Simulation summary

zinc-blende AlP (space group F-43m), F on P's site, charge +2, F relaxed off the site, no free-carrier scattering / r²SCAN + T-matrix and Boltzmann transport (remark: this method missed its lab check on dopants that give free carriers; the defect's scattering is probably a little low) / defect concentration at which κ_latt(300 K) is 10% below its defect-free value 4.2e+18 cm^-3 / defect concentration at which κ_latt(300 K) is 50% below its defect-free value 5.3e+19 cm^-3
3C-SiC (space group F-43m), interstitial Li, charge +1, no free-carrier scattering / PBEsol (partly with r²SCAN force constants) + T-matrix and Boltzmann transport (remark: the same calculation in r2SCAN missed its lab check on dopants that give free carriers; the defect's scattering is probably a little low; may not be converged in the phonon mesh) / defect concentration at which κ_latt(300 K) is 10% below its defect-free value 2.9e+19 cm^-3 / defect concentration at which κ_latt(300 K) is 50% below its defect-free value 6.2e+20 cm^-3
C (space group Fd-3m), interstitial Li, charge +1, no free-carrier scattering / PBEsol (partly with r²SCAN force constants) + T-matrix and Boltzmann transport (remark: the same calculation in r2SCAN missed its lab check on dopants that give free carriers; from a small supercell, whose images affect the defect strongly) / defect concentration at which κ_latt(300 K) is 10% below its defect-free value 8.4e+18 cm^-3 / defect concentration at which κ_latt(300 K) is 50% below its defect-free value 1.6e+20 cm^-3
gallium arsenide, O interstitial defect, q = -2, without phonon-carrier scattering / r²SCAN + T-matrix and Boltzmann transport (remark: this method missed its lab check on dopants that give free carriers; the defect's scattering is probably a little low) / defect concentration at which κ_latt(300 K) is 10% below its defect-free value 8.9e+18 cm^-3 / defect concentration at which κ_latt(300 K) is 50% below its defect-free value 1.2e+20 cm^-3
c-boron nitride, Cr atom occupying a B lattice site, defect charge +1, spin moment 2 μ_B, phonon-electron scattering not included / PBEsol (partly with r²SCAN force constants) + T-matrix and Boltzmann transport (remark: the same calculation in r2SCAN missed its lab check on dopants that give free carriers; the defect's scattering is probably a little low; leaves out scattering by the defect's spin or reorientation; from a small supercell, whose images affect the defect strongly) / defect concentration at which κ_latt(300 K) is 10% below its defect-free value 3.3e+18 cm^-3 / defect concentration at which κ_latt(300 K) is 50% below its defect-free value 6.5e+19 cm^-3
magnesium oxide, C atom occupying an O lattice site, q = -2, without phonon-carrier scattering / HSE06 (partly with r²SCAN force constants) + T-matrix and Boltzmann transport (remark: the same calculation in r2SCAN missed its lab check on dopants that give free carriers; the defect's scattering is probably a little low) / defect concentration at which κ_latt(300 K) is 10% below its defect-free value 5.7e+19 cm^-3
gallium antimonide, H atom occupying a Sb lattice site, charge state -2, H relaxed off-center, resembling an interstitial–vacancy pair, free-carrier scattering neglected / r²SCAN + T-matrix and Boltzmann transport (remark: this method missed its lab check on dopants that give free carriers; the defect's scattering is probably a little low; rough, as an atom is too loosely held to be harmonic) / defect concentration at which κ_latt(300 K) is 10% below its defect-free value 7.7e+17 cm^-3 / defect concentration at which κ_latt(300 K) is 50% below its defect-free value 1.5e+19 cm^-3
tetragonal rutile tin dioxide, W atom occupying a Sn lattice site, q = +2, w/o free-carrier scattering, directional avg. / PBEsol (partly with r²SCAN force constants) + T-matrix and Boltzmann transport (remark: the same calculation in r2SCAN missed its lab check on dopants that give free carriers; the defect's scattering is probably a little low; the change in the bonds probably reaches beyond the atoms calculated) / defect concentration at which κ_latt(300 K) is 10% below its defect-free value 2.1e+19 cm^-3 / defect concentration at which κ_latt(300 K) is 50% below its defect-free value 3.1e+20 cm^-3
cubic indium oxide, vacancy on the In sublattice, In position of site symmetry C2, defect charge -3, electron-phonon scattering not included / r²SCAN + T-matrix and Boltzmann transport (remark: this method missed its lab check on dopants that give free carriers; the defect's scattering is probably a little low; the change in the bonds probably reaches beyond the atoms calculated; a lower structure may have been missed; this charge state may not be the stable one) / defect concentration at which κ_latt(300 K) is 10% below its defect-free value 2.9e+19 cm^-3 / defect concentration at which κ_latt(300 K) is 50% below its defect-free value 4.6e+20 cm^-3
aluminum nitride, Pb atom occupying an Al lattice site, q = -1, w/o free-carrier scattering, directional avg. / PBEsol (partly with r²SCAN force constants) + T-matrix and Boltzmann transport (remark: the same calculation in r2SCAN missed its lab check on dopants that give free carriers; the defect's scattering is probably a little low) / defect concentration at which κ_latt(300 K) is 10% below its defect-free value 1.2e+18 cm^-3 / defect concentration at which κ_latt(300 K) is 50% below its defect-free value 2.7e+19 cm^-3
α-Ga2O3 (space group R-3c), Hf on Ga's site, charge +1, no free-carrier scattering, averaged over directions / PBEsol (partly with r²SCAN force constants) + T-matrix and Boltzmann transport (remark: the same calculation in r2SCAN missed its lab check on dopants that give free carriers; the defect's scattering is probably a little low) / defect concentration at which κ_latt(300 K) is 10% below its defect-free value 5.3e+19 cm^-3
AlSb (space group F-43m), Si on Al's site, charge +1, no free-carrier scattering / HSE06 (partly with r²SCAN force constants) + T-matrix and Boltzmann transport (remark: the same calculation in r2SCAN missed its lab check on dopants that give free carriers; the defect's scattering is probably a little low) / defect concentration at which κ_latt(300 K) is 10% below its defect-free value 2.6e+19 cm^-3 / defect concentration at which κ_latt(300 K) is 50% below its defect-free value 4.8e+20 cm^-3
monoclinic hafnium oxide (space group P21/c), vacancy on the O sublattice, 3-fold O site, neutral charge state, orientationally averaged / PBEsol (partly with r²SCAN force constants) + T-matrix and Boltzmann transport (remark: the same calculation in r2SCAN missed its lab check; the host's anharmonic force constants fit less well than usual; a lower structure may have been missed; this charge state may not be the stable one) / defect concentration at which κ_latt(300 K) is 10% below its defect-free value 7.6e+19 cm^-3
indium gallium zinc oxide (space group R3m), Fe atom occupying a Zn lattice site, ordered approximant, +2 charged defect, 4 unpaired e⁻, excl. free-carrier scattering, directional avg. / PBEsol (partly with r²SCAN force constants) + T-matrix and Boltzmann transport (remark: the same calculation in r2SCAN missed its lab check on dopants that give free carriers; the defect's scattering is probably a little low; leaves out scattering by the defect's spin or reorientation; the real, disordered material conducts heat much less well) / defect concentration at which κ_latt(300 K) is 10% below its defect-free value 4.2e+19 cm^-3 / defect concentration at which κ_latt(300 K) is 50% below its defect-free value 9.2e+20 cm^-3
c-boron phosphide, H interstitial defect, q = +1, without phonon-carrier scattering / r²SCAN + T-matrix and Boltzmann transport (remark: this method missed its lab check on dopants that give free carriers; rough, as an atom is too loosely held to be harmonic; its structure depends on the supercell's size) / defect concentration at which κ_latt(300 K) is 10% below its defect-free value 3.8e+18 cm^-3 / defect concentration at which κ_latt(300 K) is 50% below its defect-free value 7.2e+19 cm^-3
diamond cubic Si (space group Fd-3m), interstitial Mo, neutral / PBEsol (partly with r²SCAN force constants) + T-matrix and Boltzmann transport (remark: the same calculation in r2SCAN missed its lab check; from a small supercell, whose images affect the defect strongly) / defect concentration at which κ_latt(300 K) is 10% below its defect-free value 4.9e+18 cm^-3 / defect concentration at which κ_latt(300 K) is 50% below its defect-free value 7.5e+19 cm^-3